DFT results

| crystal | symmetry | functional | result |
|---|---|---|---|
| Ti2AlAg | P4/mmm | SG4 | density of states within about 0.4 eV of the Fermi level 1.133 states/eV per atom; highest zone-centre vibration of the computed cell 322.3 cm⁻¹; energy of mixing from TiAl and TiAg in the P4/mmm structure -7.438 meV/atom |
| monoclinic Ca2AlSn3Ge4 | Cm | LDA | density of states within about 0.4 eV of the Fermi level 0.228 states/eV per atom |
| tetragonal La2SeO | P4/mmm | LDA | density of states within about 0.4 eV of the Fermi level 0.517 states/eV per atom |
| monoclinic Ca4Zn2Ni3Ru | Cm | HISS | density of states within about 0.4 eV of the Fermi level 0.322 states/eV per atom; energy of mixing from Ca2ZnNi2 and Ca2ZnRu2 in the Immm structure 51.78 meV/atom |